aluminum nitride (AlN), Mg-on-Al substitution neighboring a Ti-on-Al substitution (Mg_Al–Ti_Al), charge -1, spin 1/2, about Cs symmetry, nucleus: Al with 4 N at 1.87 to 1.91 Å, 3.18 Å from the atom with the most spin, mean of 2 alike by HSE06 → ²⁷Al quadrupolar coupling constant -2.78 MHz, η_EFG 0.86, local spin population from Voronoi analysis 0.006 electrons, N_s↑ − N_s↓ in the atom's PAW sphere 0.001 electrons, integrated p spin density inside the atomic PAW sphere 0.002 electrons, N_d↑ − N_d↓ in the atom's PAW sphere 0.001 electrons
θ-alumina (C2/m, no. 12), Ga-on-Al substitution neighboring an interstitial H atom (Ga_Al–Hᵢ), charge 0, spin 1/2, on the Al site with 4 O at a mean 1.77 Å, about C1 symmetry, nucleus: Al with 6 O at 1.82 to 2.02 Å, 4.32 Å from the atom with the most spin by r²SCAN on HSE06 geometries (remark: this charge is never the stable one) → ²⁷Al quadrupolar coupling constant -5.04 MHz, local spin population from Voronoi analysis 0.005 electrons
C-type yttrium oxide, Al-on-Y substitution neighboring an Al-on-Y substitution (Al_Y–Al_Y), charge -1, spin 1/2, on the Y site with 6 O at a mean 2.28 Å and the Y site with 6 O at a mean 2.28 Å, about C1 symmetry, nucleus: Al with 4 O at 1.81 to 1.89 Å, part of the defect, 6.27 Å from the atom with the most spin by PBEsol on HSE06 geometries → ²⁷Al quadrupolar coupling constant -5.89 MHz, local spin population from Voronoi analysis 0.000 electrons
rutile germanium dioxide (P4₂/mnm, no. 136), Al-on-Ge substitution neighboring a Si-on-Ge substitution (Al_Ge–Si_Ge), charge 0, spin 1/2, about Cs symmetry, nucleus: Al with 6 O at 1.84 to 2.01 Å, part of the defect, 2.01 Å from the atom with the most spin by PBEsol on HSE06 geometries → ²⁷Al quadrupolar coupling constant -4.17 MHz, local spin population from Voronoi analysis -0.004 electrons
monoclinic gallium oxide, Al-on-Ga substitution neighboring a Mg-on-Ga substitution (Al_Ga–Mg_Ga), charge 0, spin 1/2, on the Ga site with 6 O at a mean 2.00 Å and the Ga site with 6 O at a mean 2.00 Å, about C1 symmetry, nucleus: Al with 6 O at 1.88 to 2.00 Å, part of the defect, 2.0 Å from the atom with the most spin by r²SCAN on HSE06 geometries → ²⁷Al quadrupolar coupling constant 3.80 MHz, local spin population from Voronoi analysis -0.007 electrons
m-hafnium oxide, Al-on-Hf substitution neighboring an In-on-Hf substitution (Al_Hf–In_Hf), charge -1, spin 1/2, about C1 symmetry, nucleus: Al with 6 O at 1.84 to 2.18 Å, part of the defect, 1.87 Å from the atom with the most spin by r²SCAN on HSE06 geometries (remark: this charge is never the stable one) → ²⁷Al quadrupolar coupling constant -4.36 MHz, local spin population from Voronoi analysis -0.005 electrons